Computed values

Compound & System & Functional & Remark & Result \\
\hline
gaseous NbF⁻ & anion of: niobium monofluoride & ωB97M-V//ωB97X-D3(BJ) & a ground state's spin is unsure & ground-state spin multiplicity 4 \\
bond scission of adsorbed Al(CH$_{3}$)Br$_{2}$ that gives Al(CH$_{3}$)Br* and Br* on molybdenum (321) & - & RPBE//rev-vdW-DF2 & no saddle, as the path falls straight to the products; a reactant or product has no intact minimum; further bonds break past the saddle & energy of the proposed path's top relative to the gas-phase reactant -2.02 eV \\
amorphous SiO$_{2}$ with 4.1 OH/nm² & reaction O-H* + RuO4 → O-RuO3(OH)* at a full inhibitor layer of CF3COOH (bound by CF3COOH + OH* → C2O2F3* + H2O; 3.4 per nm²), less one molecule per cell,, at a gas pressure of 10 Pa, in a 1.45 nm² simulation cell & transition-state theory on ωB97M-V//r2SCAN+rVV10 & not checked against measurements; its electronic state is in doubt; one patch of a glass that a learned potential made; the product can fall back, so it assumes a further step that takes 1 s; the slab has a lower form; with estimated vibrations & log10 of the net rate per site in s⁻¹, ignoring competing reactions (150 °C) -21.7; log10 of the net rate per site in s⁻¹, ignoring competing reactions (250 °C) -19.9; log10 of the net rate per site in s⁻¹, ignoring competing reactions (350 °C) -18.6 \\
amorphous InGaZnO4 of low density (4.75 g/cm³) & In atom (bonded to 4 O; to 5 O without the defect; 2.59 Å from the defect) at an O vacancy holding two H (charge +2; as one H on metal and a hydroxyl; the missing O was bonded to 2 In, 1 Ga and 1 Zn; nearest metals Zn at 2.0 Å, Ga at 2.1 Å, In at 2.6 Å, In at 2.7 Å and Ga at 3.3 Å) & DFT (r2SCAN) & such values missed their lab check, which had only other elements; a learned potential made the glass & quadrupole coupling C_Q of ¹¹⁵In 395 MHz; field-gradient asymmetry η 0.51 \\
acetic acid adsorbed on bare α-Al2O3(0001) & molecular adsorption, coverage 0.73 nm⁻² & ωB97M-V//r2SCAN+rVV10 & at best metastable, as a reacted form is lower in r2SCAN+rVV10 & adsorption energy (negative if bound) -1.69 eV \\
gaseous SnH2Ph & name: dihydrido(phenyl)tin & ωB97M-V//ωB97X-D3(BJ) & - & Sn 5p share of the orbital emptied by vertical ionization 63 %; C 2p share of the orbital emptied by vertical ionization 14 %; Sn 5s share of the orbital emptied by vertical ionization 11 %; H 1s share of the orbital emptied by vertical ionization 8 %; root-mean-square radius of the orbital emptied by vertical ionization 2.1 Å \\
two MnP-type PtSi(010) crystals separated by 7 atomic planes of rock-salt TaN(111) with Ta termination & bottom-up layer order, 1:4:1 surface meshes in the common cell, largest strain 2.9%, in-plane misorientation of close-packed rows 15° between layers 1 and 2 and 15° between layers 2 and 3 & r2SCAN + Landauer transport & this method missed its lab check on sharp joins of pure metals; an idealized interface; a layer is distorted or partly rebuilt & specific resistance 3.65 fΩ m²; mean electron reflection probability 60.8 %; Landauer conductance per area 0.1664 ×10¹⁵ S/m² \\
Be + Rh system (two neutral atoms in free space) & lowest unrestricted SCF solution located & scalar-relativistic r2SCAN & - & expectation value of S² (0.125 Å apart) 0.76; expectation value of S² (0.15 Å apart) 0.75; expectation value of S² (0.2 Å apart) 0.75; expectation value of S² (0.25 Å apart) 0.75; expectation value of S² (0.3 Å apart) 0.75; expectation value of S² (0.35 Å apart) 0.75 \\